Computed values

- Rb2K2CdBi2 [R-3m]: SCAN directional harmonic mean hole mass ⟨1/mh*⟩⁻¹ 1.250 m₀
- B5N3PAs [Imm2]: MVS (remark: doubtful) directional harmonic mean hole mass ⟨1/mh*⟩⁻¹ 0.269 m₀
- B2S2O9 [C2, no. 5], (001) biaxial strain, ε = +1%: mTASK directional harmonic mean hole mass ⟨1/mh*⟩⁻¹ 2.856 m₀
- In2MgSiO6 [R-3, no. 148], at the lattice parameters of MgY2SiO6: r²SCAN directional harmonic mean hole mass ⟨1/mh*⟩⁻¹ 2.240 m₀, Voigt–Reuss–Hill shear modulus 92.81 GPa, E_VRH 232.4 GPa, second-order elastic constant C11 326.4 GPa, second-order elastic constant C12 122.5 GPa
- SiCl3 [R-3, no. 148], (0001) biaxial strain, ε = -1.6%: optB88-vdW (remark: doubtful) directional harmonic mean hole mass ⟨1/mh*⟩⁻¹ 2.109 m₀
- GaI2 (gallium diiodide) [Cm, no. 8]: LDA (remark: doubtful) directional harmonic mean hole mass ⟨1/mh*⟩⁻¹ 1.192 m₀
- Zn5CdS4Te2 [R3, no. 146]: GGA-PBEsol directional harmonic mean hole mass ⟨1/mh*⟩⁻¹ 0.305 m₀, Voigt–Reuss–Hill shear modulus 26.57 GPa, E_VRH 70.03 GPa, second-order elastic constant C11 102.1 GPa, second-order elastic constant C12 48.51 GPa
- chalcopyrite-type zinc germanium phosphide, (110) biaxial strain, ε = -1.5%: vdW-DF2 directional harmonic mean hole mass ⟨1/mh*⟩⁻¹ 0.123 m₀, energy relative to the unstrained structure 4.734 meV atom⁻¹, ⟨σ∥⟩ (tension positive) -2.149 GPa [expt.: unstrained ZnGeP2 (I-42d): hole mass 0.5 m_e (260 to 430 K, transport)]
- ScCuTe2 [P-4m2, no. 115]: TASK directional harmonic mean hole mass ⟨1/mh*⟩⁻¹ 0.633 m₀
- C10H10F6ClN2P [C2/m, no. 12], +1.5% [100]/[010] shear strain: HSE06+D3 directional harmonic mean hole mass ⟨1/mh*⟩⁻¹ 7.354 m₀, energy relative to the unstrained structure 0.051 meV atom⁻¹, shear stress τ 0.016 GPa
- pyrophyllite dehydroxylate (Al2Si4O11): r2SCAN+D3(BJ) directional harmonic mean hole mass ⟨1/mh*⟩⁻¹ 4.062 m₀
- C18H14O2S2 [P-1, no. 2], P = 1 GPa: PBEsol+D3(BJ) directional harmonic mean hole mass ⟨1/mh*⟩⁻¹ 1.476 m₀
- GaB3N4 [Imm2, no. 44]: rev-vdW-DF2 (remark: doubtful) directional harmonic mean hole mass ⟨1/mh*⟩⁻¹ 0.749 m₀
- TlHF2 [P63/mmc, no. 194]: r²SCAN directional harmonic mean hole mass ⟨1/mh*⟩⁻¹ 2.888 m₀, Voigt–Reuss–Hill shear modulus 1.56 GPa, E_VRH 4.57 GPa, second-order elastic constant C11 27.81 GPa, second-order elastic constant C12 21.99 GPa
- LiS [I4/mmm]: LDA directional harmonic mean hole mass ⟨1/mh*⟩⁻¹ 0.775 m₀
- WTiO5 [Cm, no. 8]: GAM directional harmonic mean hole mass ⟨1/mh*⟩⁻¹ 2.386 m₀
- C2H5N3O3 [Cc, no. 9]: LDA (remark: doubtful) directional harmonic mean hole mass ⟨1/mh*⟩⁻¹ 3.591 m₀
- C14H6Mn2O6 [P-1, no. 2], P = 6 GPa: LDA+U (remark: doubtful) directional harmonic mean hole mass ⟨1/mh*⟩⁻¹ 7.772 m₀
- GaSCl [Amm2, no. 38], (001) biaxial strain, ε = +1.5%: SCAN+rVV10 directional harmonic mean hole mass ⟨1/mh*⟩⁻¹ 1.654 m₀, energy relative to the unstrained structure 1.931 meV atom⁻¹, ⟨σ∥⟩ (tension positive) 0.856 GPa
- Ruddlesden–Popper Nb2SrLi2O7 [I4/mmm, no. 139]: TASK directional harmonic mean hole mass ⟨1/mh*⟩⁻¹ 1.688 m₀
- Cu2InAlO4 [P2/m], +1% biaxial strain in the (100) plane, other dimensions held: GGA-PBEsol (remark: doubtful) directional harmonic mean hole mass ⟨1/mh*⟩⁻¹ 1.177 m₀
- ordered Cd0.75Hg0.25Se [R3m, no. 160]: SCAN (remark: doubtful: the gap is so narrow that the bands may be inverted) directional harmonic mean hole mass ⟨1/mh*⟩⁻¹ 0.079 m₀
- Mg2CdHgTe4 [I-4], -1.5% biaxial strain in the (001) plane: WC directional harmonic mean hole mass ⟨1/mh*⟩⁻¹ 0.253 m₀
- monoclinic gallium(III) sulfide, +1.12% [001]/[010] shear strain: GGA-PBEsol (remark: doubtful) directional harmonic mean hole mass ⟨1/mh*⟩⁻¹ 0.662 m₀